Calculated properties

Compound	Symmetry	Functional	Refractive indices for light polarised (along a)	Refractive indices for light polarised (along b)	Refractive indices for light polarised (along c)
ordered Sr$_{0.5}$Ca$_{0.5}$HfO$_{3}$	Imm2	DFT-r2SCAN	2.015	2.018	2.025
MgCd2S3	Cmc21	DFT-r2SCAN	2.172	2.174	2.189